Ag$_3$Ga$_2$InPd$_3$Pt$_3$ [#35] | HSE06 hybrid DFT | average DOS within approximately ±0.4 eV of the Fermi level 0.237 states/eV per atom | energy of mixing ΔE$_{mix}$ (reference states: PtPdAgGa and PtPdAgIn, both in space group P4mm) 21.45 meV per atom